Computed values

Compound	Space group	Method	Result
Sc8Co2Sn	C2/m	DFT (r2SCAN)	zz component of the Co electric-field-gradient tensor in its principal axis system 5.08 ×10²¹ V/m²; (V_xx − V_yy)/V_zz at the Co site 0.51; Co NQCC (absolute value) 51.6 MHz; highest Co NQR frequency 10.8 MHz; zz component of the Sn electric-field-gradient tensor in its principal axis system 6.31 ×10²¹ V/m²; (V_xx − V_yy)/V_zz at the Sn site 0.31
EuNa2F6	#38	DFT (r2SCAN)	zz component of the Na electric-field-gradient tensor in its principal axis system 0.94 ×10²¹ V/m²; (V_xx − V_yy)/V_zz at the Na site 0.30; Na NQCC (absolute value) 2.37 MHz; highest Na NQR frequency 1.20 MHz
In5KTe8	#12	r2SCAN+rVV10	zz component of the K electric-field-gradient tensor in its principal axis system 1.14 ×10²¹ V/m²; (V_xx − V_yy)/V_zz at the K site 0.74; K NQCC (absolute value) 1.66 MHz; highest K NQR frequency 0.904 MHz
GaPt6Si	#121	DFT (r2SCAN)	zz component of the Ga electric-field-gradient tensor in its principal axis system -5.44 ×10²¹ V/m²; (V_xx − V_yy)/V_zz at the Ga site 0.00; Ga NQCC (absolute value) 22.5 MHz; highest Ga NQR frequency 11.2 MHz; zz component of the Si electric-field-gradient tensor in its principal axis system -3.36 ×10²¹ V/m²; (V_xx − V_yy)/V_zz at the Si site 0.00
Ni3Ge	P63/mmc	DFT (r2SCAN)	zz component of the Ni electric-field-gradient tensor in its principal axis system -1.57 ×10²¹ V/m²; (V_xx − V_yy)/V_zz at the Ni site 0.60; Ni NQCC (absolute value) 6.14 MHz; highest Ni NQR frequency 3.25 MHz; zz component of the Ge electric-field-gradient tensor in its principal axis system -2.34 ×10²¹ V/m²; (V_xx − V_yy)/V_zz at the Ge site 0.00
AlAgK2As2	#72	r2SCAN+rVV10	zz component of the Al electric-field-gradient tensor in its principal axis system 0.62 ×10²¹ V/m²; (V_xx − V_yy)/V_zz at the Al site 0.97; Al NQCC (absolute value) 2.19 MHz; highest Al NQR frequency 0.583 MHz; zz component of the As electric-field-gradient tensor in its principal axis system -1.50 ×10²¹ V/m²; (V_xx − V_yy)/V_zz at the As site 0.09
AlGa2RuSc3Ge2	#38	DFT (r2SCAN)	zz component of the Ru electric-field-gradient tensor in its principal axis system 2.08 ×10²¹ V/m²; (V_xx − V_yy)/V_zz at the Ru site 0.94; Ru NQCC (absolute value) 23.1 MHz; highest Ru NQR frequency 6.17 MHz; zz component of the Ga electric-field-gradient tensor in its principal axis system -10.3 ×10²¹ V/m²; (V_xx − V_yy)/V_zz at the Ga site 0.46
Cu3AgAl2	C2/c	DFT (r2SCAN)	zz component of the Ag electric-field-gradient tensor in its principal axis system 3.57 ×10²¹ V/m²; (V_xx − V_yy)/V_zz at the Ag site 0.21; zz component of the Al electric-field-gradient tensor in its principal axis system -0.52 ×10²¹ V/m²; (V_xx − V_yy)/V_zz at the Al site 0.70; Al NQCC (absolute value) 1.86 MHz; highest Al NQR frequency 0.516 MHz